Simulation summary

1. monoclinic Ge5As (C2/m, monoclinic): PBEsol+D3(BJ) (remark: doubtful: it includes the strain energy of another functional's geometry) energy of mixing from Ge and As in the R-3m structure -16.08 meV/atom
2. monoclinic GeAs2 (germanium diarsenide) (C2/m, monoclinic): PET-OMat-S (machine-learned potential) energy of mixing from Ge and As in the R-3m structure -37.81 meV/atom